crystal & system & functional & remark & result \\
\hline
amorphous GaZnO_x (Ga/Zn = 1/1) & O atom (bonded to 1 Ga and 3 Zn; to 1 Ga and 2 Zn without the defect; 2.97 Å from the defect) at interstitial H (charge -1; as a hydroxyl; nearest metals Zn at 2.4 Å, Zn at 2.4 Å, Zn at 2.6 Å, Zn at 2.7 Å and Zn at 3.2 Å) & DFT (r2SCAN) & such values missed their lab check; a learned potential made the glass; metals trap two of the electrons; includes a lasting rearrangement of the glass & ¹⁷O quadrupole coupling constant (C_Q) -2.00 MHz; quadrupolar asymmetry parameter η_Q 0.49 \\
underdense amorphous InGaZnO4 of density 5.24 g/cm³ & O atom (bonded to 1 In, 1 Ga and 1 Zn; 2.32 Å from the defect) at an O vacancy with one H 2.1 Å away (charge -1; as H on metal; the missing O was bonded to 2 Ga and 1 Zn; the metals nearest to the vacant site are Ga at 1.4 Å, Ga at 1.4 Å, Zn at 1.9 Å, Ga at 3.8 Å and In at 3.8 Å) & HSE06 on r2SCAN geometries & such values missed their lab check; a learned potential made the glass; metals trap two of the electrons, and in HSE06 such forms are almost never as stable as charge +1 & ¹⁷O quadrupole coupling constant (C_Q) -7.40 MHz \\
a-InGaZnO (In:Ga:Zn = 1:2:1) & O atom (bonded to 2 In and 1 Zn; 3.49 Å from the defect) at an O vacancy (charge 0; the missing O was bonded to 2 In and 1 Ga; nearest metals Zn at 1.5 Å, Ga at 1.8 Å, In at 2.2 Å, In at 2.4 Å and In at 3.7 Å) & LAK on r2SCAN geometries & such values missed their lab check; a learned potential made the glass & ¹⁷O quadrupole coupling constant (C_Q) -3.60 MHz \\
amorphous InGaO_x (In/Ga = 2/1) & O atom (bonded to 2 In and 1 Ga; 3.95 Å from the defect) at an O vacancy holding two H (charge 0; as two H on metals; the missing O was bonded to 1 In and 2 Ga; nearest metals Ga at 2.0 Å, Ga at 2.1 Å, In at 2.4 Å, In at 2.9 Å and Ga at 3.6 Å) & DFT (r2SCAN) & such values missed their lab check; a learned potential made the glass & ¹⁷O quadrupole coupling constant (C_Q) 5.07 MHz; quadrupolar asymmetry parameter η_Q 0.45 \\
a-InGaZnO (In:Ga:Zn = 2:1:3) & O atom (bonded to 1 In, 1 Ga and 2 Zn; 2.76 Å from the defect) at an O vacancy holding one H (charge -1; as H on metal; the missing O was bonded to 2 In and 1 Ga; nearest metals Ga at 2.0 Å, In at 2.4 Å, In at 2.4 Å, Zn at 3.1 Å and Ga at 3.1 Å) & HSE06 on r2SCAN geometries & such values missed their lab check; a learned potential made the glass; it may ionize in a larger cell; metals trap two of the electrons, and in HSE06 such forms are almost never as stable as charge +1; includes a lasting rearrangement of the glass; the sign means little, as η is near 1 & ¹⁷O quadrupole coupling constant (C_Q) -4.15 MHz \\
amorphous GaZnO_x (Ga/Zn = 2/1) & O atom (bonded to 2 Ga and 1 Zn; 3.63 Å from the defect) at an O vacancy holding one H (charge -1; as H on metal; the missing O was bonded to 3 Ga; nearest metals Ga at 1.7 Å, Ga at 1.8 Å, Ga at 2.2 Å, Zn at 2.9 Å and Ga at 3.1 Å) & HSE06 on r2SCAN geometries & such values missed their lab check; a learned potential made the glass; metals trap two of the electrons & ¹⁷O quadrupole coupling constant (C_Q) 5.30 MHz \\
amorphous In-Ga-Zn oxide (In:Ga:Zn = 4:1:1) & O atom (bonded to 2 In and 1 Ga; 3.35 Å from the defect) at an O vacancy holding one H (charge +1; as H on metal; the missing O was bonded to 3 In; nearest metals In at 2.1 Å, In at 2.2 Å, In at 2.2 Å, In at 3.0 Å and In at 3.5 Å) & LAK on r2SCAN geometries & such values missed their lab check; a learned potential made the glass & ¹⁷O quadrupole coupling constant (C_Q) 5.43 MHz \\
amorphous In-Zn oxide (In:Zn = 1:5) & O atom (bonded to 4 Zn; 3.79 Å from the defect) at an O vacancy holding two H (charge 0; as two H on metals; the missing O was bonded to 2 In and 2 Zn; nearest metals Zn at 2.1 Å, Zn at 2.1 Å, In at 2.2 Å, In at 2.8 Å and Zn at 3.2 Å) & DFT (r2SCAN) & such values missed their lab check; a learned potential made the glass & ¹⁷O quadrupole coupling constant (C_Q) -1.76 MHz; quadrupolar asymmetry parameter η_Q 0.59 \\
amorphous InGaO_x (In/Ga = 1/2) & O atom (neighbours Ga at 1.86 Å (which has 4 O), Ga at 1.90 Å (5 O), In at 2.07 Å (5 O); 3.8 Å from the defect) at an O vacancy (charge 0; the missing O was bonded to 1 In and 2 Ga; nearest metals Ga at 1.7 Å, In at 1.8 Å, Ga at 2.4 Å, Ga at 3.4 Å and Ga at 3.4 Å) & DFT (r2SCAN) & such values missed their lab check; a learned potential made the glass; it may ionize in a larger cell & ¹⁷O quadrupole coupling constant (C_Q) 5.24 MHz; quadrupolar asymmetry parameter η_Q 0.12 \\
amorphous In-Ga-Zn oxide (In:Ga:Zn = 1:1:2) & O atom (bonded to 1 In and 2 Ga; 2.67 Å from the defect) at an O vacancy with one H 3.1 Å away (charge -1; as H on metal; the missing O was bonded to 2 Ga and 1 Zn; the metals nearest to the vacant site are In at 1.8 Å, Zn at 2.1 Å, Ga at 2.7 Å, In at 3.0 Å and Ga at 3.1 Å) & LAK on r2SCAN geometries & such values missed their lab check; a learned potential made the glass; it may ionize in a larger cell; metals trap two of the electrons, and in HSE06 such forms are almost never as stable as charge +1 & ¹⁷O quadrupole coupling constant (C_Q) 5.48 MHz \\
amorphous GaZnO_x (Ga/Zn = 5/1) & O atom (bonded to 2 Ga and 1 Zn; 2.82 Å from the defect) at an O vacancy holding two H (charge 0; as two H on metals; the missing O was bonded to 3 Ga; nearest metals Ga at 1.9 Å, Ga at 2.1 Å, Ga at 2.6 Å, Ga at 3.0 Å and Ga at 3.4 Å) & HSE06 on r2SCAN geometries & such values missed their lab check; a learned potential made the glass; the sign means little, as η is near 1 & ¹⁷O quadrupole coupling constant (C_Q) 5.63 MHz \\
a-InGaZnO (In:Ga:Zn = 1:3:6) & O atom (bonded to 1 In, 1 Ga and 1 Zn; 3.28 Å from the defect) at an O vacancy holding one H (charge -1; as H on metal; the missing O was bonded to 1 In, 1 Ga and 2 Zn; nearest metals Zn at 1.9 Å, Zn at 2.0 Å, Ga at 2.0 Å, In at 2.2 Å and Zn at 2.8 Å) & HSE06 on r2SCAN geometries & such values missed their lab check; a learned potential made the glass; it may ionize in a larger cell; metals trap two of the electrons, and in HSE06 such forms are almost never as stable as charge +1 & ¹⁷O quadrupole coupling constant (C_Q) 5.02 MHz \\
amorphous InZnO_x (In/Zn = 1/2) & O atom (bonded to 3 In and 1 Zn at 2.02 to 2.30 Å), quenched, defect-free, sample ID 3 & LAK on r2SCAN geometries & such values missed their lab check; a learned potential made the glass & ¹⁷O quadrupole coupling constant (C_Q) 2.84 MHz \\
a-InGaZnO (In:Ga:Zn = 1:4:1) & O atom (bonded to 3 Ga; 3.41 Å from the defect) at interstitial H (charge +1; as a hydroxyl; nearest metals Ga at 2.3 Å, Ga at 2.4 Å, Ga at 2.7 Å, Ga at 3.0 Å and Ga at 3.0 Å) & LAK on r2SCAN geometries & such values missed their lab check; a learned potential made the glass & ¹⁷O quadrupole coupling constant (C_Q) 6.12 MHz \\
a-InGaZnO (In:Ga:Zn = 2:1:1) & O atom (bonded to 2 In, 1 Ga and 1 Zn at 1.97 to 2.23 Å), quenched, defect-free, sample ID 8 & r2SCAN with semicore states & such values missed their lab check; a learned potential made the glass & ¹⁷O quadrupole coupling constant (C_Q) 1.65 MHz \\
amorphous In-Zn oxide (In:Zn = 2:1) & O atom (bonded to 2 In and 2 Zn at 2.04 to 2.11 Å), defect-free, quenched sample 4 & LAK on r2SCAN geometries & such values missed their lab check; a learned potential made the glass & ¹⁷O quadrupole coupling constant (C_Q) 1.96 MHz \\
amorphous InGaO_x (In/Ga = 1/5) & O atom (bonded to 1 In and 2 Ga; 3.36 Å from the defect) at interstitial H (charge -1; as a hydroxyl; nearest metals Ga at 2.6 Å, Ga at 2.6 Å, Ga at 2.8 Å, Ga at 2.8 Å and In at 3.0 Å) & HSE06 on r2SCAN geometries & such values missed their lab check; a learned potential made the glass; the structure isn't a minimum in HSE06; metals trap two of the electrons, and in HSE06 such forms are almost never as stable as charge +1; includes a lasting rearrangement of the glass & ¹⁷O quadrupole coupling constant (C_Q) 4.36 MHz \\
a-InGaZnO (In:Ga:Zn = 2:3:1) & O atom (bonded to 2 In, 1 Ga and 1 Zn; to 1 In, 1 Ga and 1 Zn without the defect; 3.53 Å from the defect) at interstitial H (charge -1; as a hydroxyl; nearest metals Zn at 2.4 Å, Ga at 2.6 Å, In at 2.7 Å, In at 2.8 Å and Ga at 3.0 Å) & DFT (r2SCAN) & such values missed their lab check; a learned potential made the glass; it may ionize in a larger cell; metals trap two of the electrons, and in HSE06 such forms are almost never as stable as charge +1; the sign means little, as η is near 1 & ¹⁷O quadrupole coupling constant (C_Q) 1.92 MHz; quadrupolar asymmetry parameter η_Q 0.97 \\
a-InGaZnO (In:Ga:Zn = 2:1:2) & O atom (bonded to 1 In, 1 Ga and 2 Zn; 3.38 Å from the defect) at interstitial H (charge -1; as a hydroxyl; nearest metals In at 2.7 Å, Zn at 2.7 Å, Zn at 2.7 Å, Ga at 2.9 Å and Zn at 3.0 Å) & DFT (r2SCAN) & such values missed their lab check; a learned potential made the glass; metals trap two of the electrons, and in HSE06 such forms are almost never as stable as charge +1; includes a lasting rearrangement of the glass & ¹⁷O quadrupole coupling constant (C_Q) -3.73 MHz; quadrupolar asymmetry parameter η_Q 0.38 \\
amorphous-phase Ga2O3 & O atom (bonded to 4 Ga; to 3 Ga without the defect; 2.85 Å from the defect) at interstitial H (charge -1; as a hydroxyl; nearest metals Ga at 2.4 Å, Ga at 2.5 Å, Ga at 2.7 Å, Ga at 2.7 Å and Ga at 2.8 Å) & DFT (r2SCAN) & such values missed their lab check; a learned potential made the glass; metals trap two of the electrons & ¹⁷O quadrupole coupling constant (C_Q) 3.89 MHz; quadrupolar asymmetry parameter η_Q 0.44 \\
amorphous In-Ga-Zn oxide (In:Ga:Zn = 3:2:1) & O atom (bonded to 2 In, 1 Ga and 1 Zn; 3.88 Å from the defect) at interstitial H (charge -1; as H on metal; nearest metals Zn at 1.7 Å, Zn at 1.8 Å, Ga at 3.1 Å, Zn at 3.1 Å and Ga at 3.2 Å) & LAK on r2SCAN geometries & such values missed their lab check; a learned potential made the glass; usually not the lowest form at this charge & ¹⁷O quadrupole coupling constant (C_Q) -2.52 MHz \\
amorphous InGaO_x (In/Ga = 1/1) & O atom (bonded to 2 In and 1 Ga; to 3 In and 1 Ga without the defect; 2.53 Å from the defect) at an O vacancy holding one H (charge +1; as H on metal; the missing O was bonded to 3 In and 1 Ga; nearest metals In at 2.5 Å, In at 2.5 Å, In at 2.7 Å, Ga at 2.7 Å and In at 3.0 Å) & HSE06 on r2SCAN geometries & such values missed their lab check; a learned potential made the glass; includes a lasting rearrangement of the glass & ¹⁷O quadrupole coupling constant (C_Q) 3.73 MHz \\
amorphous Ga-Zn oxide (Ga:Zn = 1:2) & O atom (bonded to 2 Ga and 1 Zn; 2.49 Å from the defect) at interstitial H (charge -1; as a hydroxyl; nearest metals Ga at 2.3 Å, Ga at 2.5 Å, Ga at 2.5 Å, Zn at 3.0 Å and Zn at 3.5 Å) & LAK on r2SCAN geometries & such values missed their lab check; a learned potential made the glass; metals trap two of the electrons, and in HSE06 such forms are almost never as stable as charge +1 & ¹⁷O quadrupole coupling constant (C_Q) 5.69 MHz \\
amorphous In-Zn oxide (In:Zn = 5:1) & O atom (of a hydroxyl; neighbours In at 2.24 Å (which has 6 O), In at 2.37 Å (6 O), In at 2.46 Å (6 O); H at 0.971 Å; 0.97 Å from the defect) at interstitial H (charge +1; as a hydroxyl; nearest metals In at 2.7 Å, Zn at 2.7 Å, In at 2.8 Å, In at 2.9 Å and In at 3.2 Å) & DFT (r2SCAN) & such values missed their lab check; a learned potential made the glass; includes a lasting rearrangement of the glass & ¹⁷O quadrupole coupling constant (C_Q) -6.77 MHz; quadrupolar asymmetry parameter η_Q 0.32 \\